Calculated properties

pristine Ge(100) in the p(2×2) buckled-dimer reconstruction after an uptake of 6.3 O atoms nm⁻², recoil ejection of GeO from the surface, kick along the outward normal to the group GeO as a whole with ligands that it shared with its neighbours, which has 1 Ge-O and 1 O-Ge bonds to the surface and whose Ge is outermost, 1.28 nm² cell at 0 K, one trajectory after a recoil of 7.037 eV
functional: r²SCAN molecular dynamics
peak restoring force on the GeO group: 5.22 eV/Å
distance risen by the GeO when the restoring force peaks: 0.630 Å
polar ejection angle θ of GeO at the moment of escape: 37 °
in-plane COM kinetic energy of the outgoing GeO as it escapes the surface: 0.28 eV
internal (rotational + vibrational) kinetic energy of the ejected GeO as it comes clear: 0.12 eV
kinetic energy in the slab upon escape of the GeO species: 0.75 eV